Calculations on Co$_4$NiAu [P4/mmm] with GGA-PBEsol yield an energy of formation of 0.1 eV/atom.